Calculated properties

With transition-state theory on ωB97M-V//r²SCAN+rVV10, we obtain for H2 adsorbed on AlN(0001) surface (3/4 ML NH2 + 1/4 ML NH3 atop Al) bearing N-MoOF3* formed from N-H* and MoOF4 with release of HF (1.00 nm² cell, gas at 10 Pa) (remark: not checked against measurements; the polar slab has an unscreened field; the precursor's own reaction is doubtful; the reference surface relaxed to a lower form) a log10 of the equilibrium fractional coverage by the intact molecule at 250 °C, ignoring reactions of -7.7.

With transition-state theory on HSE06-D3(BJ)//r²SCAN+rVV10, we obtain for MoO2Cl2 adsorbed on a full inhibitor layer of phenylphosphonic acid (bound by PhPO3H2 + OH* → PC6H6O3* + H2O; 3.4 per nm²) on amorphous SiO2 with 4.1 OH per nm² (1.45 nm² cell, gas at 10 Pa) (remark: not checked against measurements; one patch of a glass that a learned potential made; the slab has a lower form; with estimated vibrations) a log10 of the equilibrium fractional coverage by the intact molecule at 400 °C, ignoring reactions of -5.3.

Calculations on tetrakis(dimethylamido)hafnium adsorbed on a full inhibitor layer of aniline (bound by aniline → C6H6N* + ½ H2; 3.9 per nm²), less one molecule per cell, on O-precovered Mo(110) (θ = 0.5 ML, threefold hollows, 2×1 structure) (1.82 nm² cell, gas at 10 Pa) with transition-state theory on optB88-vdW//r²SCAN+rVV10 (remark: not checked against measurements; with estimated vibrations) yield a log10 of the equilibrium fractional coverage by the intact molecule at 250 °C, ignoring reactions of -5.3.

Calculations on bis(acetylacetonato)dioxomolybdenum adsorbed on a full inhibitor layer of (dimethylamino)trimethylsilane (bound by SiMe3(NMe2) + H* → SiC3H9* + C2H7N; 2.7 per nm²), less one molecule per cell, on a-Al2O3 with a surface OH coverage of 7.2 per nm² (1.11 nm² cell, gas at 10 Pa) with transition-state theory on optB88-vdW//r²SCAN+rVV10 (remark: not checked against measurements; crowded by its periodic images; one patch of a glass that a learned potential made; the slab has a lower form; with estimated vibrations) yield a log10 of the equilibrium fractional coverage by the intact molecule at 250 °C, ignoring reactions of -0.1.

With transition-state theory on r²SCAN+rVV10, we obtain for bis(cyclopentadienyl)dimethylhafnium adsorbed on a full inhibitor layer of pyridine (bound by pyridine → C5H4N* + ½ H2; 4.7 per nm²) on bare Cu(111) (1.48 nm² cell, gas at 10 Pa) (remark: not checked against measurements; with estimated vibrations) a log10 of the equilibrium fractional coverage by the intact molecule at 250 °C, ignoring reactions of -8.8.

With transition-state theory on r²SCAN+rVV10, we obtain for MoO2Cl2 adsorbed on a full inhibitor layer of (dimethylamino)trimethylsilane (bound by SiMe3(NMe2) → SiC5H14N* + ½ H2; 0.9 per nm²) on clean NiSi(010) facet (space group No. 62 in the Pnma setting, shortest lattice vector b) (1.13 nm² cell, gas at 10 Pa) (remark: not checked against measurements; the slab has a lower form; with estimated vibrations) a log10 of the equilibrium fractional coverage by the intact molecule at 400 °C, ignoring reactions of 0.0.

With transition-state theory on r²SCAN+rVV10, we obtain for H2 adsorbed on Cu2O(100) with 5.6 bridging OH per nm² (a model of copper's native oxide), carrying the product of O-H* + RuCpEt(CO)2 → O-RuEt(CO)2* + CpH (1.43 nm² cell, gas at 10 Pa) (remark: not checked against measurements; the precursor's own reaction is doubtful) a log10 of the equilibrium fractional coverage by the intact molecule at 250 °C, ignoring reactions of -7.5.

Calculations on bis(cyclopentadienyl)cobalt adsorbed on a full inhibitor layer of aniline (bound by aniline → C6H6N* + ½ H2; 1.9 per nm²) on bare Ru(0001) (1.57 nm² cell, gas at 10 Pa) with transition-state theory on optB88-vdW//r²SCAN+rVV10 (remark: not checked against measurements; with estimated vibrations) yield a log10 of the equilibrium fractional coverage by the intact molecule at 250 °C, ignoring reactions of -2.4.

Calculations on trimethylaluminium adsorbed on a full inhibitor layer of butanethiol (bound by BuSH → C4H9S* + ½ H2; 6.1 per nm²) on bare W(110) surface (1.48 nm² cell, gas at 10 Pa) with transition-state theory on rev-vdW-DF2//r²SCAN+rVV10 (remark: not checked against measurements; with estimated vibrations) yield a log10 of the equilibrium fractional coverage by the intact molecule at 250 °C, ignoring reactions of -9.8.

Calculations on bis(cyclopentadienyl)ruthenium adsorbed on β-Si3N4(0001) with Si-H and NH surface densities of 6.0 and 6.0 nm⁻² (1.50 nm² cell, gas at 10 Pa) with transition-state theory on optB88-vdW//r²SCAN+rVV10 (remark: not checked against measurements) yield a log10 of the equilibrium fractional coverage by the intact molecule at 250 °C, ignoring reactions of -6.5.

Calculations on tricarbonyl(trimethylenemethane)ruthenium adsorbed on a full inhibitor layer of (dimethylamino)trimethylsilane (bound by SiMe3(NMe2) + H* → SiC3H9* + C2H7N; 2.8 per nm²) on hydroxylated w-ZnO(0001) with 5.6 bridging OH nm⁻² (1.44 nm² cell, gas at 10 Pa) with transition-state theory on optB88-vdW//r²SCAN+rVV10 (remark: not checked against measurements; the polar slab has an unscreened field; with estimated vibrations) yield a log10 of the equilibrium fractional coverage by the intact molecule at 250 °C, ignoring reactions of -9.6.

With transition-state theory on ωB97M-V//r²SCAN+rVV10, we obtain for MoO2Cl2 adsorbed on aminated monoclinic HfO2(001), with 3.8 bridging NH2 and 3.8 bridging OH per nm² (1.06 nm² cell, gas at 10 Pa) (remark: not checked against measurements; the slab has a lower form) a log10 of the equilibrium fractional coverage by the intact molecule at 250 °C, ignoring reactions of 0.0.

Calculations on tris(methylcyclopentadienyl)yttrium adsorbed on a full inhibitor layer of aniline (bound by aniline → C6H6N* + ½ H2; 4.5 per nm²) on bare TiN(100) slab (1.78 nm² cell, gas at 10 Pa) with transition-state theory on optB88-vdW//r²SCAN+rVV10 (remark: not checked against measurements; with estimated vibrations) yield a log10 of the equilibrium fractional coverage by the intact molecule at 250 °C, ignoring reactions of -7.9.

Calculations on trimethoxy(propyl)silane adsorbed on bare Co(0001) surface (1.47 nm² cell, gas at 10 Pa) with transition-state theory on r²SCAN+rVV10 yield a log10 of the equilibrium fractional coverage by the intact molecule at 250 °C, ignoring reactions of -1.9.

Calculations on bis(ethylcyclopentadienyl)ruthenium adsorbed on a full inhibitor layer of butanethiol (bound by BuSH → C4H9S* + ½ H2; 6.5 per nm²), less one molecule per cell, on bare NiAl(110) (0.92 nm² cell, gas at 10 Pa) with transition-state theory on optB88-vdW//r²SCAN+rVV10 (remark: not checked against measurements; the reference layer relaxed to a lower form; with estimated vibrations) yield a log10 of the equilibrium fractional coverage by the intact molecule at 250 °C, ignoring reactions of -5.2.

Calculations on bis(ethylcyclopentadienyl)ruthenium adsorbed on a full inhibitor layer of (dimethylamino)trimethylsilane (bound by SiMe3(NMe2) → SiC5H14N* + ½ H2; 1.9 per nm²) on bare Ir(111) surface (1.59 nm² cell, gas at 10 Pa) with transition-state theory on r²SCAN+rVV10 (remark: not checked against measurements; with estimated vibrations) yield a log10 of the equilibrium fractional coverage by the intact molecule at 250 °C, ignoring reactions of -6.6.

With transition-state theory on r²SCAN+rVV10, we obtain for tricarbonyl(trimethylenemethane)ruthenium adsorbed on a full inhibitor layer of butylphosphonic acid (bound by BuPO3H2 → PC4H10O3* + ½ H2; 4.8 per nm²), less one molecule per cell, on bare Pt(111) surface (1.67 nm² cell, gas at 10 Pa) (remark: not checked against measurements; the reference layer relaxed to a lower form; with estimated vibrations) a log10 of the equilibrium fractional coverage by the intact molecule at 250 °C, ignoring reactions of -7.1.

With transition-state theory on ωB97M-V//r²SCAN+rVV10, we obtain for tricarbonyl(trimethylenemethane)ruthenium adsorbed on hydrogen-terminated silicon (110) surface with one H atom on each topmost Si (1.25 nm² cell, gas at 10 Pa) (remark: not checked against measurements) a log10 of the equilibrium fractional coverage by the intact molecule at 250 °C, ignoring reactions of -9.4.

With transition-state theory on rev-vdW-DF2//r²SCAN+rVV10, we obtain for tetrakis(dimethylamido)hafnium adsorbed on a full inhibitor layer of (dimethylamino)trimethylsilane (bound by SiMe3(NMe2) + H* → SiC3H9* + C2H7N; 2.8 per nm²) on wurtzite CoO(0001) with 5.7 bridging OH per nm² (a model of native cobalt oxide) (1.40 nm² cell, gas at 10 Pa) (remark: not checked against measurements; this method nearly closes the oxide's gap; with estimated vibrations) a log10 of the equilibrium fractional coverage by the intact molecule at 250 °C, ignoring reactions of -11.1.

With transition-state theory on HSE06-D3(BJ)//r²SCAN+rVV10, we obtain for MoCl5 adsorbed on a full inhibitor layer of acetic acid (bound by AcOH + OH* → C2H3O2* + H2O; 4.1 per nm²) on native oxide of molybdenum, modeled as amorphous MoO3 with 4.1 OH per nm² (1.46 nm² cell, gas at 10 Pa) (remark: not checked against measurements; a structure isn't fully relaxed; one patch of a glass that a learned potential made; the reference layer relaxed to a lower form; with estimated vibrations) a log10 of the equilibrium fractional coverage by the intact molecule at 400 °C, ignoring reactions of -7.3.

Calculations on tricarbonyl(2,3-dimethylbutadiene)ruthenium adsorbed on bare WC(0001), W-terminated (0.88 nm² cell, gas at 10 Pa) with transition-state theory on rev-vdW-DF2//r²SCAN+rVV10 (remark: not checked against measurements) yield a log10 of the equilibrium fractional coverage by the intact molecule at 250 °C, ignoring reactions of 0.0.

With transition-state theory on HSE06-D3(BJ)//r²SCAN+rVV10, we obtain for (cyclopentadienyl)tris(dimethylamido)hafnium adsorbed on a-InGaZnO4 with a surface OH coverage of 6.9 per nm² (1.16 nm² cell, gas at 10 Pa) (remark: not checked against measurements; one patch of a glass that a learned potential made; the slab has a lower form) a log10 of the equilibrium fractional coverage by the intact molecule at 250 °C, ignoring reactions of 0.0.

Calculations on bis(ethylcyclopentadienyl)ruthenium adsorbed on bare Ta(110) surface (1.23 nm² cell, gas at 10 Pa) with transition-state theory on r²SCAN+rVV10 (remark: the adsorbed molecule has a nearly broken bond) yield a log10 of the equilibrium fractional coverage by the intact molecule at 250 °C, ignoring reactions of 0.0.

Calculations on H2 adsorbed on a full inhibitor layer of ethanol (bound by EtOH + OH* → C2H5O* + H2O; 3.4 per nm²) on amorphous WO3 slab with a surface OH density of 4.1 per nm², modeling the native oxide on tungsten (1.46 nm² cell, gas at 10 Pa) with transition-state theory on rev-vdW-DF2//r²SCAN+rVV10 (remark: r2SCAN+rVV10 missed its lab check on layers' densities and losses; one patch of a glass that a learned potential made) yield a log10 of the equilibrium fractional coverage by the intact molecule at 250 °C, ignoring reactions of -7.4.

With transition-state theory on rev-vdW-DF2//r²SCAN+rVV10, we obtain for MoCl5 adsorbed on a full inhibitor layer of trimethoxy(propyl)silane (bound by Si(nPr)(OMe)3 + H* → SiC5H13O2* + CH4O; 2.3 per nm²), less one molecule per cell, on hydroxylated m-ZrO2(-111), bridging OH coverage 4.5 nm⁻² (1.33 nm² cell, gas at 10 Pa) (remark: not checked against measurements; with estimated vibrations) a log10 of the equilibrium fractional coverage by the intact molecule at 400 °C, ignoring reactions of -5.1.

Calculations on bis(ethylcyclopentadienyl)ruthenium adsorbed on a full inhibitor layer of butanethiol (bound by BuSH + OH* → C4H9S* + H2O; 5.8 per nm²), less one molecule per cell, on hydroxyl-covered hexagonal La2O3(0001) (OH coverage 10.0 nm⁻²) (1.20 nm² cell, gas at 10 Pa) with transition-state theory on optB88-vdW//r²SCAN+rVV10 (remark: not checked against measurements; the slab has a lower form; the surface has many forms, and lower ones may exist; with estimated vibrations) yield a log10 of the equilibrium fractional coverage by the intact molecule at 250 °C, ignoring reactions of -4.8.